Computed values

[HSE06 on r²SCAN geometries] amorphous InGaZnO4 of low density (5.24 g/cm³), O atom (bonded to 1 In and 2 Ga; 2.86 Å from the defect) at an O vacancy holding two H (charge +2; as one H on metal and a hydroxyl; the missing O was bonded to 1 In, 1 Ga and 1 Zn; nearest metals Ga at 1.6 Å, Zn at 2.0 Å, Zn at 3.0 Å, In at 3.0 Å and In at 3.6 Å) (remark: such values missed their lab check; a learned potential made the glass): ¹⁷O quadrupolar coupling constant C_Q = 5.54 MHz